Computed values

Within r²SCAN+rVV10, Sb2PoO2 (space group C2/m, monoclinic) is found to have a density of 8.04 g/cm³, a cohesive energy of 3.51 eV/atom and a states at Fermi level of 0.07 per eV per atom.
Within r²SCAN+rVV10, CoNpTe (space group F-43m) is found to have a density of 11.24 g/cm³, an energy above competing phases of 304 meV/atom and a cohesive energy of 4.67 eV/atom.
Within PBE, CsAlS2 (space group I-42d) is found to have a density of 3.19 g/cm³, an energy above competing phases of 100 meV/atom and a cohesive energy of 3.82 eV/atom.
RbKSiF6 (space group P63mc, hexagonal) was studied in r2SCAN, where its density equals 3.35 g/cm³, its energy above competing phases equals 0 meV/atom and its cohesive energy equals 4.70 eV/atom.
Within r²SCAN+U, Co6OF11 (space group Amm2, orthorhombic) is found to have a density of 4.66 g/cm³ and an energy above competing phases of 23 meV/atom.
Hf4Mn5Fe3 (space group Amm2, orthorhombic) was studied in r2SCAN, where its density equals 10.58 g/cm³, its energy above competing phases equals 60 meV/atom, its cohesive energy equals 4.79 eV/atom and its states at Fermi level equals 0.51 per eV per atom.
Within r²SCAN+rVV10, Rb2LiAlF6 (space group Fm-3m, cubic) is found to have a density of 4.11 g/cm³, an energy above competing phases of 17 meV/atom and a cohesive energy of 4.74 eV/atom.
SbAsP2Se6 (space group P1) was studied in vdW-DF-cx, where its density equals 4.88 g/cm³ and its energy above competing phases equals 33 meV/atom.
C14 MgCo2 (space group P63/mmc, hexagonal) was studied in r2SCAN, where its density equals 5.96 g/cm³, its energy above competing phases equals 24 meV/atom, its cohesive energy equals 3.70 eV/atom and its states at Fermi level equals 0.78 per eV per atom.
Within r²SCAN+rVV10, HgSnSe2 (space group R-3m) is found to have a density of 7.16 g/cm³, an energy above competing phases of 80 meV/atom and a cohesive energy of 2.69 eV/atom.
Cr2TiSe4 (space group C2/m) was studied in r2SCAN, where its density equals 5.46 g/cm³, its energy above competing phases equals -3 meV/atom, its cohesive energy equals 4.12 eV/atom and its states at Fermi level equals 0.11 per eV per atom.
Cs2Pt (space group P63/mmc, hexagonal) was studied in r2SCAN, where its density equals 6.71 g/cm³ and its cohesive energy equals 2.43 eV/atom.
Within r2SCAN, Pa2As3 (space group P4/nmm, tetragonal) is found to have a density of 10.00 g/cm³, a cohesive energy of 5.37 eV/atom and a states at Fermi level of 0.763 per eV per atom.
CsBa3PbBi (space group Pmc21) was studied in r²SCAN+rVV10, where its density equals 5.77 g/cm³, its energy above competing phases equals 33 meV/atom and its cohesive energy equals 2.99 eV/atom.
Ra2AcBiO6 (space group C2/m, monoclinic) was studied in r2SCAN, where its density equals 8.94 g/cm³, its energy above competing phases equals -76 meV/atom and its cohesive energy equals 5.06 eV/atom.
Within r2SCAN, Mn3Sb2As (space group Cmcm, orthorhombic) is found to have a density of 6.64 g/cm³, an energy above competing phases of 7 meV/atom, a cohesive energy of 3.24 eV/atom and a states at Fermi level of 0.41 per eV per atom.